First-principles data

monoclinic BaBePO4F [Cc] | DFT-r2SCAN | band gap temperature coefficient near 300 K at fixed lattice (r2SCAN phonons) -1.620 meV/K
luzonite Ga3AlAs4 [P-43m] | DFT-r2SCAN | band gap temperature coefficient near 300 K at fixed lattice (r2SCAN phonons) -0.288 meV/K
Ca2Si5N8 [Cc] | DFT-r2SCAN | band gap temperature coefficient near 300 K at fixed lattice (r2SCAN phonons) -0.515 meV/K
monoclinic SbO5P [C2/c] | DFT-r2SCAN | band gap temperature coefficient near 300 K at fixed lattice (r2SCAN phonons) -0.869 meV/K
monoclinic ScBiO4 [P2/c] | DFT-r2SCAN | band gap temperature coefficient near 300 K at fixed lattice (r2SCAN phonons) -0.742 meV/K
rhombohedral Al4C3 | DFT-r2SCAN | band gap temperature coefficient near 300 K at fixed lattice (r2SCAN phonons) -0.364 meV/K
monoclinic wolframite NbScO4 | DFT-r2SCAN | band gap temperature coefficient near 300 K at fixed lattice (r2SCAN phonons) -0.625 meV/K
alpha-Al2O3 | DFT-r2SCAN | band gap temperature coefficient near 300 K at fixed lattice (r2SCAN phonons) -0.571 meV/K
realgar (As4S4) [P21/c] | DFT-r2SCAN | band gap temperature coefficient near 300 K at fixed lattice (r2SCAN phonons) -0.702 meV/K